DFT results

Formula	Symmetry	Case	Theory	Remark	Result
RhPt3	P4/mmm	-	r2SCAN	-	atomic volume 15.0 Å^3/atom
Rb2Sb2STe2Se	P1	-	TASK	doubtful	reciprocal of the direction-averaged inverse hole effective mass 1.788 m_e
Sc2PtPd	P4/mmm	-	HSE12s	-	DOS near E_F (about ±0.2 eV) 0.461 states/eV per atom; Fermi-surface average of v_F 8.256 10⁵ m/s; arithmetic mean of the Voigt and Reuss shear moduli 38.49 GPa; modulus of elasticity (Hill average) 105.1 GPa; C11 184.4 GPa; C12 100.9 GPa
NaOsF6	R-3m	-	r2SCAN	without LO-TO splitting	highest phonon wavenumber at q = 0 (without LO–TO splitting) 689 1/cm
Ga5AlSb5As	P3m1	-	r2SCAN+rVV10	doubtful: the gap is so narrow that the bands may be inverted	reciprocal of the direction-averaged inverse hole effective mass 0.109 m_e
Mg2ZnAsClI2	Pm	-	r2SCAN	doubtful	reciprocal of the direction-averaged inverse hole effective mass 0.447 m_e
InAlSb2	P-4m2	+1.6% biaxial strain in the (001) plane	LDA	without LO-TO splitting	highest phonon wavenumber at q = 0 (without LO–TO splitting) 313 1/cm
HfNbMo2	P4/mmm	-	PBEsol	-	atomic volume 17.0 Å^3/atom